[transition-state theory with Eckart tunneling on PBE0-D3(BJ)//ωB97X-D3(BJ)] the gas-phase protolysis SiH2IOCH3 + CH3OH → SiH2(OCH3)2 + HI (remark: the same calculation in ωB97M-V missed its lab check on rates): base-10 logarithm of the limiting high-pressure rate constant k∞ in cm³ molecule⁻¹ s⁻¹ at 100 °C = -20.4, base-10 logarithm of the limiting high-pressure rate constant k∞ in cm³ molecule⁻¹ s⁻¹ at 200 °C = -19.2, base-10 logarithm of the limiting high-pressure rate constant k∞ in cm³ molecule⁻¹ s⁻¹ at 300 °C = -18.5, base-10 logarithm of the limiting high-pressure rate constant k∞ in cm³ molecule⁻¹ s⁻¹ at 400 °C = -17.9
[transition-state theory with Eckart tunneling on PW6B95-D3(BJ)//ωB97X-D3(BJ)] gas-phase formation of NbCl3F2 and HCl from NbCl4F and HF by protonolysis (remark: the same calculation in ωB97M-V missed its lab check on rates): base-10 logarithm of the limiting high-pressure rate constant k∞ in cm³ molecule⁻¹ s⁻¹ at 100 °C = -14.1, base-10 logarithm of the limiting high-pressure rate constant k∞ in cm³ molecule⁻¹ s⁻¹ at 200 °C = -13.8, base-10 logarithm of the limiting high-pressure rate constant k∞ in cm³ molecule⁻¹ s⁻¹ at 300 °C = -13.6, base-10 logarithm of the limiting high-pressure rate constant k∞ in cm³ molecule⁻¹ s⁻¹ at 400 °C = -13.4
[transition-state theory with Eckart tunneling on r2SCAN-D4//ωB97X-D3(BJ)] gas-phase formation of W(NH2)3F3 and HF from W(NH2)2F4 and NH3 by protonolysis (remark: the same calculation in ωB97M-V missed its lab check on rates): base-10 logarithm of the limiting high-pressure rate constant k∞ in cm³ molecule⁻¹ s⁻¹ at 100 °C = -24.5, base-10 logarithm of the limiting high-pressure rate constant k∞ in cm³ molecule⁻¹ s⁻¹ at 200 °C = -22.3, base-10 logarithm of the limiting high-pressure rate constant k∞ in cm³ molecule⁻¹ s⁻¹ at 300 °C = -20.9, base-10 logarithm of the limiting high-pressure rate constant k∞ in cm³ molecule⁻¹ s⁻¹ at 400 °C = -19.9
[transition-state theory with Eckart tunneling on ωB97M-V//ωB97X-D3(BJ)] gas-phase abstraction Ir(acac)(cod) + CH3 → Ir(cyclo[CH2CH2CHCHCH2CHCHCH])(acac) + CH4, acac: acetylacetonate, cod: 1,5-cyclooctadiene (remark: not checked against measurements): base-10 logarithm of the limiting high-pressure rate constant k∞ in cm³ molecule⁻¹ s⁻¹ at 100 °C = -17.6, base-10 logarithm of the limiting high-pressure rate constant k∞ in cm³ molecule⁻¹ s⁻¹ at 200 °C = -16.7, base-10 logarithm of the limiting high-pressure rate constant k∞ in cm³ molecule⁻¹ s⁻¹ at 300 °C = -16.1, base-10 logarithm of the limiting high-pressure rate constant k∞ in cm³ molecule⁻¹ s⁻¹ at 400 °C = -15.6
[transition-state theory with Eckart tunneling on ωB97M-V//ωB97X-D3(BJ)] gas-phase reaction between Pt(CH3)2(CO)2 and SiCl2 yielding the insertion product Pt(SiCl2CH3)(CH3)(CO)2 (remark: this method missed its lab check on rates; overstated, as the saddle lies below the reactants; may be far slower at low pressure): base-10 logarithm of the limiting high-pressure rate constant k∞ in cm³ molecule⁻¹ s⁻¹ at 100 °C = -15.4, base-10 logarithm of the limiting high-pressure rate constant k∞ in cm³ molecule⁻¹ s⁻¹ at 200 °C = -15.4, base-10 logarithm of the limiting high-pressure rate constant k∞ in cm³ molecule⁻¹ s⁻¹ at 300 °C = -15.4, base-10 logarithm of the limiting high-pressure rate constant k∞ in cm³ molecule⁻¹ s⁻¹ at 400 °C = -15.4
[transition-state theory with Eckart tunneling on r2SCAN-D4//ωB97X-D3(BJ)] the gas-phase protolysis InCp + CH3C(O)OH → In(CH3C(O)O) + CpH (remark: the same calculation in ωB97M-V missed its lab check on rates): base-10 logarithm of the limiting high-pressure rate constant k∞ in cm³ molecule⁻¹ s⁻¹ at 100 °C = -18.0, base-10 logarithm of the limiting high-pressure rate constant k∞ in cm³ molecule⁻¹ s⁻¹ at 200 °C = -17.2, base-10 logarithm of the limiting high-pressure rate constant k∞ in cm³ molecule⁻¹ s⁻¹ at 300 °C = -16.7, base-10 logarithm of the limiting high-pressure rate constant k∞ in cm³ molecule⁻¹ s⁻¹ at 400 °C = -16.3
[transition-state theory with Eckart tunneling on r2SCAN-D4//ωB97X-D3(BJ)] gas-phase reaction Hf(MeCp)2(CH3)2 + SiH3OSiOSiH3 → Hf(Si(CH3)(OSiH3)2)(MeCp)2(CH3), second reactant: a molecular model of a twofold Si, which is a silylene; surface modeled: silica (remark: not checked against measurements; overstated, as the saddle lies below the reactants): base-10 logarithm of the limiting high-pressure rate constant k∞ in cm³ molecule⁻¹ s⁻¹ at 100 °C = -14.4, base-10 logarithm of the limiting high-pressure rate constant k∞ in cm³ molecule⁻¹ s⁻¹ at 200 °C = -14.9, base-10 logarithm of the limiting high-pressure rate constant k∞ in cm³ molecule⁻¹ s⁻¹ at 300 °C = -15.2, base-10 logarithm of the limiting high-pressure rate constant k∞ in cm³ molecule⁻¹ s⁻¹ at 400 °C = -15.4
[transition-state theory with Eckart tunneling on PW6B95-D3(BJ)//ωB97X-D3(BJ)] the gas-phase oxidative addition MoHCp(CO)2 + Si2H6 → MoH(SiH3)2Cp(CO)2 (remark: the same calculation in ωB97M-V missed its lab check on rates; overstated, as the saddle lies below the reactants; may be far slower at low pressure): base-10 logarithm of the limiting high-pressure rate constant k∞ in cm³ molecule⁻¹ s⁻¹ at 100 °C = -9.8, base-10 logarithm of the limiting high-pressure rate constant k∞ in cm³ molecule⁻¹ s⁻¹ at 200 °C = -10.7, base-10 logarithm of the limiting high-pressure rate constant k∞ in cm³ molecule⁻¹ s⁻¹ at 300 °C = -11.4, base-10 logarithm of the limiting high-pressure rate constant k∞ in cm³ molecule⁻¹ s⁻¹ at 400 °C = -11.9
[transition-state theory with Eckart tunneling on ωB97M-V//ωB97X-D3(BJ)] gas-phase oxidative addition Rh(MeCp) + CH4 → RhH(MeCp)(CH3) (remark: this method missed its lab check on rates; needs a change of spin, so may be far slower; may be far slower at low pressure): log₁₀ k∞ at 100 °C (singlet PES, k∞ in cm³ molec⁻¹ s⁻¹) = -15.1, log₁₀ k∞ at 200 °C (singlet PES, k∞ in cm³ molec⁻¹ s⁻¹) = -14.8, log₁₀ k∞ at 300 °C (singlet PES, k∞ in cm³ molec⁻¹ s⁻¹) = -14.5, log₁₀ k∞ at 400 °C (singlet PES, k∞ in cm³ molec⁻¹ s⁻¹) = -14.2
[transition-state theory with Eckart tunneling on PBE0-D3(BJ)//ωB97X-D3(BJ)] gas-phase protolysis TiH(CH3)Cp2 + H2 → TiH2Cp2 + CH4 (remark: the same calculation in ωB97M-V missed its lab check on rates; part of the path wasn't followed, so the barrier may be higher): base-10 logarithm of the limiting high-pressure rate constant k∞ in cm³ molecule⁻¹ s⁻¹ at 100 °C = -16.7, base-10 logarithm of the limiting high-pressure rate constant k∞ in cm³ molecule⁻¹ s⁻¹ at 200 °C = -16.1, base-10 logarithm of the limiting high-pressure rate constant k∞ in cm³ molecule⁻¹ s⁻¹ at 300 °C = -15.6, base-10 logarithm of the limiting high-pressure rate constant k∞ in cm³ molecule⁻¹ s⁻¹ at 400 °C = -15.3
[transition-state theory with Eckart tunneling on ωB97M-V//ωB97X-D3(BJ)] gas-phase formation of MoO(NH2)3Cl and HCl from MoO(NH2)2Cl2 and NH3 by protonolysis (remark: this method missed its lab check on rates; a lower saddle may exist): base-10 logarithm of the limiting high-pressure rate constant k∞ in cm³ molecule⁻¹ s⁻¹ at 100 °C = -20.3, base-10 logarithm of the limiting high-pressure rate constant k∞ in cm³ molecule⁻¹ s⁻¹ at 200 °C = -18.9, base-10 logarithm of the limiting high-pressure rate constant k∞ in cm³ molecule⁻¹ s⁻¹ at 300 °C = -18.1, base-10 logarithm of the limiting high-pressure rate constant k∞ in cm³ molecule⁻¹ s⁻¹ at 400 °C = -17.4
[transition-state theory with Eckart tunneling on ωB97M-V//ωB97X-D3(BJ)] vapor-phase ligand metathesis of SiH2ClCH3 with SiH4 giving SiH3Cl and SiH3CH3 (remark: not checked against measurements): base-10 logarithm of the limiting high-pressure rate constant k∞ in cm³ molecule⁻¹ s⁻¹ at 100 °C = -52.0, base-10 logarithm of the limiting high-pressure rate constant k∞ in cm³ molecule⁻¹ s⁻¹ at 200 °C = -43.9, base-10 logarithm of the limiting high-pressure rate constant k∞ in cm³ molecule⁻¹ s⁻¹ at 300 °C = -38.6, base-10 logarithm of the limiting high-pressure rate constant k∞ in cm³ molecule⁻¹ s⁻¹ at 400 °C = -34.9
[transition-state theory with Eckart tunneling on PW6B95-D3(BJ)//ωB97X-D3(BJ)] the gas-phase ligand exchange Ni(EtCp)2 + Al(CH3)3 → Ni(EtCp)(CH3) + Al(EtCp)(CH3)2 (remark: not checked against measurements): base-10 logarithm of the limiting high-pressure rate constant k∞ in cm³ molecule⁻¹ s⁻¹ at 100 °C = -23.1, base-10 logarithm of the limiting high-pressure rate constant k∞ in cm³ molecule⁻¹ s⁻¹ at 200 °C = -20.0, base-10 logarithm of the limiting high-pressure rate constant k∞ in cm³ molecule⁻¹ s⁻¹ at 300 °C = -18.4, base-10 logarithm of the limiting high-pressure rate constant k∞ in cm³ molecule⁻¹ s⁻¹ at 400 °C = -17.9
[transition-state theory with Eckart tunneling on PBE0-D3(BJ)//ωB97X-D3(BJ)] gas-phase ligand exchange Ni(acac)2 + SiH3N(CH3)2 → Ni(N(CH3)2)(acac) + SiH3OC(CH3)(CHC(CH3)(O)), acac: acetylacetonate (remark: not checked against measurements; a ground state's spin is unsure; a far lower saddle may exist): base-10 logarithm of the limiting high-pressure rate constant k∞ in cm³ molecule⁻¹ s⁻¹ at 100 °C = -25.7, base-10 logarithm of the limiting high-pressure rate constant k∞ in cm³ molecule⁻¹ s⁻¹ at 200 °C = -23.3, base-10 logarithm of the limiting high-pressure rate constant k∞ in cm³ molecule⁻¹ s⁻¹ at 300 °C = -22.2, base-10 logarithm of the limiting high-pressure rate constant k∞ in cm³ molecule⁻¹ s⁻¹ at 400 °C = -21.4
[transition-state theory with Eckart tunneling on PW6B95-D3(BJ)//ωB97X-D3(BJ)] gas-phase formation of Si(CH3)3(SCH3) and CH4 from Si(CH3)4 and CH3SH by protonolysis (remark: the same calculation in ωB97M-V missed its lab check on rates): base-10 logarithm of the limiting high-pressure rate constant k∞ in cm³ molecule⁻¹ s⁻¹ at 100 °C = -44.6, base-10 logarithm of the limiting high-pressure rate constant k∞ in cm³ molecule⁻¹ s⁻¹ at 200 °C = -38.2, base-10 logarithm of the limiting high-pressure rate constant k∞ in cm³ molecule⁻¹ s⁻¹ at 300 °C = -33.9, base-10 logarithm of the limiting high-pressure rate constant k∞ in cm³ molecule⁻¹ s⁻¹ at 400 °C = -30.9
[transition-state theory with Eckart tunneling on CCSD(T)//ωB97X-D3(BJ)] gas-phase protolysis Pt(CH3)CpF2 + HF → PtCpF3 + CH4 (remark: the same calculation in ωB97M-V missed its lab check on rates; its basis overbinds saddles with such heavy atoms, so the barrier is probably too low): base-10 logarithm of the limiting high-pressure rate constant k∞ in cm³ molecule⁻¹ s⁻¹ at 100 °C = -45.3, base-10 logarithm of the limiting high-pressure rate constant k∞ in cm³ molecule⁻¹ s⁻¹ at 200 °C = -38.4, base-10 logarithm of the limiting high-pressure rate constant k∞ in cm³ molecule⁻¹ s⁻¹ at 300 °C = -33.9, base-10 logarithm of the limiting high-pressure rate constant k∞ in cm³ molecule⁻¹ s⁻¹ at 400 °C = -30.7
[transition-state theory with Eckart tunneling on r2SCAN-D4//ωB97X-D3(BJ)] gas-phase conversion of MoCl4 to Mo(SiCl3)Cl3 via silylation by Si2Cl6 with release of SiCl4 (remark: not checked against measurements): base-10 logarithm of the limiting high-pressure rate constant k∞ in cm³ molecule⁻¹ s⁻¹ at 100 °C = -40.5, base-10 logarithm of the limiting high-pressure rate constant k∞ in cm³ molecule⁻¹ s⁻¹ at 200 °C = -35.2, base-10 logarithm of the limiting high-pressure rate constant k∞ in cm³ molecule⁻¹ s⁻¹ at 300 °C = -31.7, base-10 logarithm of the limiting high-pressure rate constant k∞ in cm³ molecule⁻¹ s⁻¹ at 400 °C = -29.2
[transition-state theory with Eckart tunneling on r2SCAN-D4//ωB97X-D3(BJ)] the gas-phase protolysis BCl3 + HBr → BBrCl2 + HCl (remark: the same calculation in ωB97M-V missed its lab check on rates): base-10 logarithm of the limiting high-pressure rate constant k∞ in cm³ molecule⁻¹ s⁻¹ at 100 °C = -23.9, base-10 logarithm of the limiting high-pressure rate constant k∞ in cm³ molecule⁻¹ s⁻¹ at 200 °C = -21.5, base-10 logarithm of the limiting high-pressure rate constant k∞ in cm³ molecule⁻¹ s⁻¹ at 300 °C = -19.9, base-10 logarithm of the limiting high-pressure rate constant k∞ in cm³ molecule⁻¹ s⁻¹ at 400 °C = -18.8
[transition-state theory with Eckart tunneling on r2SCAN-D4//ωB97X-D3(BJ)] the gas-phase abstraction Ti(CH3CH(CH3)O)4 + H → Ti(CH3CH(CH2)O)(CH3CH(CH3)O)3 + H2 (remark: not checked against measurements): base-10 logarithm of the limiting high-pressure rate constant k∞ in cm³ molecule⁻¹ s⁻¹ at 100 °C = -12.3, base-10 logarithm of the limiting high-pressure rate constant k∞ in cm³ molecule⁻¹ s⁻¹ at 200 °C = -12.0, base-10 logarithm of the limiting high-pressure rate constant k∞ in cm³ molecule⁻¹ s⁻¹ at 300 °C = -11.7, base-10 logarithm of the limiting high-pressure rate constant k∞ in cm³ molecule⁻¹ s⁻¹ at 400 °C = -11.5
[transition-state theory with Eckart tunneling on CCSD(T)//ωB97X-D3(BJ)] gas-phase formation of Ni(CH2CHCH2)Br and CH3CHCH2 from Ni(CH2CHCH2)2 and HBr by protonolysis (remark: the same calculation in ωB97M-V missed its lab check on rates; a large T1 diagnostic; its basis overbinds saddles with such heavy atoms, so the barrier is probably too low): base-10 logarithm of the limiting high-pressure rate constant k∞ in cm³ molecule⁻¹ s⁻¹ at 100 °C = -15.2, base-10 logarithm of the limiting high-pressure rate constant k∞ in cm³ molecule⁻¹ s⁻¹ at 200 °C = -14.8, base-10 logarithm of the limiting high-pressure rate constant k∞ in cm³ molecule⁻¹ s⁻¹ at 300 °C = -14.4, base-10 logarithm of the limiting high-pressure rate constant k∞ in cm³ molecule⁻¹ s⁻¹ at 400 °C = -14.2
[transition-state theory with Eckart tunneling on r2SCAN-D4//ωB97X-D3(BJ)] the gas-phase abstraction BCl3 + GeH3 → BCl2 + GeH3Cl: base-10 logarithm of the limiting high-pressure rate constant k∞ in cm³ molecule⁻¹ s⁻¹ at 100 °C = -24.1, base-10 logarithm of the limiting high-pressure rate constant k∞ in cm³ molecule⁻¹ s⁻¹ at 200 °C = -21.8, base-10 logarithm of the limiting high-pressure rate constant k∞ in cm³ molecule⁻¹ s⁻¹ at 300 °C = -20.3, base-10 logarithm of the limiting high-pressure rate constant k∞ in cm³ molecule⁻¹ s⁻¹ at 400 °C = -19.2
[transition-state theory with Eckart tunneling on PW6B95-D3(BJ)//ωB97X-D3(BJ)] gas-phase formation of SiCl3CH3 and CH4 from SiCl2(CH3)2 and HCl by protonolysis (remark: the same calculation in ωB97M-V missed its lab check on rates): base-10 logarithm of the limiting high-pressure rate constant k∞ in cm³ molecule⁻¹ s⁻¹ at 100 °C = -38.7, base-10 logarithm of the limiting high-pressure rate constant k∞ in cm³ molecule⁻¹ s⁻¹ at 200 °C = -33.3, base-10 logarithm of the limiting high-pressure rate constant k∞ in cm³ molecule⁻¹ s⁻¹ at 300 °C = -29.8, base-10 logarithm of the limiting high-pressure rate constant k∞ in cm³ molecule⁻¹ s⁻¹ at 400 °C = -27.3
[transition-state theory with Eckart tunneling on ωB97M-V//ωB97X-D3(BJ)] the gas-phase protolysis Hf(NH2)I3 + NH3 → Hf(NH2)2I2 + HI (remark: this method missed its lab check on rates): base-10 logarithm of the limiting high-pressure rate constant k∞ in cm³ molecule⁻¹ s⁻¹ at 100 °C = -23.4, base-10 logarithm of the limiting high-pressure rate constant k∞ in cm³ molecule⁻¹ s⁻¹ at 200 °C = -21.5, base-10 logarithm of the limiting high-pressure rate constant k∞ in cm³ molecule⁻¹ s⁻¹ at 300 °C = -20.1, base-10 logarithm of the limiting high-pressure rate constant k∞ in cm³ molecule⁻¹ s⁻¹ at 400 °C = -19.2
[transition-state theory with Eckart tunneling on PW6B95-D3(BJ)//ωB97X-D3(BJ)] gas-phase formation of Rh(OOH)Cl2 and HCl from RhCl3 and H2O2 by protonolysis (remark: the same calculation in ωB97M-V missed its lab check on rates; a ground state's spin is unsure; overstated, as the saddle lies below the reactants): base-10 logarithm of the limiting high-pressure rate constant k∞ in cm³ molecule⁻¹ s⁻¹ at 100 °C = -10.9, base-10 logarithm of the limiting high-pressure rate constant k∞ in cm³ molecule⁻¹ s⁻¹ at 200 °C = -11.7, base-10 logarithm of the limiting high-pressure rate constant k∞ in cm³ molecule⁻¹ s⁻¹ at 300 °C = -12.1, base-10 logarithm of the limiting high-pressure rate constant k∞ in cm³ molecule⁻¹ s⁻¹ at 400 °C = -12.4